DFT results

* trigonal Zn2Y2O5 (P-3m1, No. 164): r²SCAN E_f -2.77 eV per atom
* tetragonal BiGaMn2 (P4/nmm, No. 129): r²SCAN magnetization μ_0M (r2SCAN) 0.00 T
* monoclinic AlAg3P2 (P2, No. 3): r2SCAN+rVV10 volume 18.7 Å3/atom
* Y3Rh2Ge (Pnma): r²SCAN theoretical density 6.86 g/cm³, atomization energy per atom 5.38 eV per atom, N(EF) 0.588 per eV per atom
* orthorhombic WVCoN4 (Imm2, No. 44): r²SCAN volume 10.7 Å3/atom
* Nb3Fe3C (Fd-3m): PBEsol E_f -0.32 eV per atom
* Ca2Ag2SiO5 (P-1): r²SCAN theoretical electronic band gap 1.65 eV
* tetragonal MnTlCs2ICl5 (P4/mmm, No. 123): r2SCAN+rVV10 volume 31.9 Å3/atom
* monoclinic CaB2SeO6 (P2_1/c, No. 14), NM calculation: r²SCAN volume 11.9 Å3/atom
* trigonal Be5BO5N (P3m1, No. 156): HSE06 theoretical lowest direct bandgap 8.67 eV
* orthorhombic Cu3O4 (Pnnm, No. 58): r²SCAN maximum local magnetic moment 0.25 μB, volume magnetization μ0M 0.15 T, absolute spin polarisation at the Fermi level 95 %, energy gain of the FM state over the most stable alternative spin configuration 5.4 meV per magnetic atom
* hexagonal Zr3CsF13 (P6_3mc, No. 186): r²SCAN volume 15.4 Å3/atom
* monoclinic SnTeS4 (P2/c, No. 13): r2SCAN+rVV10 shear modulus G 19 GPa, tensile modulus 47 GPa
* orthorhombic Pd3Fe2 (Cmcm, No. 63): r²SCAN maximum local magnetic moment 3.42 μB, volume magnetization μ0M 1.24 T, absolute spin polarisation at the Fermi level 49 %, energy gain of the FM state over the most stable alternative spin configuration 42 meV per magnetic atom
* triclinic Fe17CoMg6O31N (P1, No. 1): r²SCAN volume 10.6 Å3/atom
* La3Rh2Ge4 (C2/m), (100) surface: r²SCAN workfunction 2.30 eV
* monoclinic Zn2Y2Se5 (Cm, No. 8): r2SCAN+rVV10 formation energy with respect to competing phases 18 meV per atom
* Zr2Mn3Ga (P63/mmc): r²SCAN theoretical density 6.79 g/cm³, formation energy with respect to competing phases 5 meV per atom, atomization energy per atom 4.31 eV per atom, N(EF) 0.75 per eV per atom
* TaSiO4 (Pnma): r²SCAN net magnetic moment μ 0.00 Bohr magnetons per atom
* Na4LiH5 (Immm), (010) surface: r²SCAN surface energy 0.25 J/m^2
* triclinic MnBa2F7 (P-1, No. 2): r2SCAN+U volume 15.8 Å3/atom
* orthorhombic ZnBaGe3 (Pnma, No. 62): r²SCAN theoretical density 5.91 g/cm³, formation energy with respect to competing phases 27 meV per atom, atomization energy per atom 3.41 eV per atom, N(EF) 0.17 per eV per atom
* rhombohedral BiCsSe2 (R-3m, No. 166): r2SCAN+rVV10 theoretical density 6.19 g/cm³, formation energy with respect to competing phases -27 meV per atom, atomization energy per atom 3.11 eV per atom
* rhombohedral InLiSe2 (R-3m, No. 166): r2SCAN+rVV10 theoretical density 5.44 g/cm³, formation energy with respect to competing phases 36 meV per atom, atomization energy per atom 3.41 eV per atom [measured: InLiSe2 (orthorhombic, Pna21): density 4.47 g/cm³]
* monoclinic V2RuTi3NaO14 (Cm, No. 8): r2SCAN+U E_f -2.39 eV per atom
* trigonal Hf3C2N (P-3m1, No. 164), (01-13) face: r²SCAN surface energy 2.17 J/m^2
* tetragonal Sn6NiV2 (I4/mcm, No. 140), double counting: fixed, bands: pbesol, kelvin: 600: PBEsol+DMFT at 600 K with a fixed double counting, paramagnetic band gap of the paramagnetic state from DMFT 0.0 eV, DMFT mass enhancement 1.85, DMFT electronic specific heat coefficient per formula unit 36.8 mJ/(mol K²), maximum persistent local magnetic moment along one axis in the paramagnetic state (DMFT) 1.17 μB, largest single-axis instantaneous local moment from dynamical mean-field theory 2.25 μB
* orthorhombic FeTiAs (Pnma, No. 62), double counting: fixed, bands: pbesol, kelvin: 600: PBEsol+DMFT at 600 K with a fixed double counting, paramagnetic band gap of the paramagnetic state from DMFT 0.0 eV, DMFT mass enhancement 2.60, DMFT electronic specific heat coefficient per formula unit 34.6 mJ/(mol K²), maximum persistent local magnetic moment along one axis in the paramagnetic state (DMFT) 1.20 μB, largest single-axis instantaneous local moment from dynamical mean-field theory 2.05 μB
* Zn3Sb2P4 (I212121): r2SCAN+rVV10 theoretical density 4.94 g/cm³, formation energy with respect to competing phases 108 meV per atom, atomization energy per atom 2.88 eV per atom
* orthorhombic NbCaO3, (111) face: PBEsol surface energy 1.44 J/m^2
* K2Ba(O2)2 (I4/mmm): G0W0@HSE06 lowest direct HSE06+G0W0 bandgap 2.66 eV, minimum direct gap minus fundamental gap (G0W0 on HSE06) 0.26 eV
* trigonal SnMo2SrAs6 (P-3m1, No. 164): r²SCAN theoretical density 6.29 g/cm³, formation energy with respect to competing phases 295 meV per atom, atomization energy per atom 3.52 eV per atom, N(EF) 0.36 per eV per atom